Calculated properties

* HfNbN (P4/nmm, no. 129): r2SCAN+SOC volume per atom 14.0 A^3/atom
* Ti2CoIrAs2 (P-4m2): SevenNet-l3i5+D3(BJ) (machine-learned potential) volume per atom 16.0 A^3/atom
* Pt4Ni3PdAu4Ga4 (I4mm): hybrid DFT (HSE06) volume per atom 14.5 A^3/atom
* YLuSb2O8 (C2): DFT (r2SCAN) volume per atom 12.2 A^3/atom